Computed values

With LAK, we obtain for KYSn2O6 in Amm2 a directional harmonic mean hole mass ⟨1/m_h*⟩⁻¹ of 1.645 m0.
With GGA-PBEsol, we obtain for Sc2InGaS6 in Cm (-2% isotropic strain within the (001) plane) a directional harmonic mean hole mass ⟨1/m_h*⟩⁻¹ of 0.596 m0, a strain energy per atom of 5.146 meV per atom and an average in-plane normal stress (+ tensile, − compressive) of -1.926 GPa.
With PBEsol+D3, we obtain for PbSiCl6 in P312 (strained +2.25% in shear between [11-20] and [0001]) (remark: doubtful) a directional harmonic mean hole mass ⟨1/m_h*⟩⁻¹ of 2.181 m0.
Calculations on K2ZrO3 in Pnma with GLLB-SC yield a directional harmonic mean hole mass ⟨1/m_h*⟩⁻¹ of 3.066 m0.